DFT results

At the PW6B95-D3(BJ)//ωB97X-D3(BJ) level, the gas-phase oxidative addition Ir(hfac)(CO)2 + H2O -> IrH(hfac)(OH)(CO)2 (hfac = hexafluoroacetylacetonate) (hfac: hexafluoroacetylacetonate) (remark: the same calculation in ωB97M-V missed its lab check on activation energies) shows a Δ‡H at 298 K (singlet PES, referenced to separated reactants) of 163.0 kJ/mol.